Simulation summary

HfNb₂Mo₈ (C2/m, monoclinic), (1 1 0) face, t_film = 9.3 Å | HSEsol | mean density of states in a window of roughly ±0.2 eV centred on E_F: 0.698 states/eV per atom
Mn2IrCo2NiGa2 (P-4m2), Pt substituting for Ni, 1 in 4 | r2SCAN | ΔE_sub: -0.6 eV
Zr2Ti2CN3 (R3m), (11-20) surface, 7.8 Å film | PBEsol | surface energy per unit area: 3.0 J m⁻²
Sn3P4 (R-3m), (11-20) surface, 6.1 Å film | PET-MAD-S 1.6 (machine-learned potential) | surface energy per unit area: 0.5 J m⁻²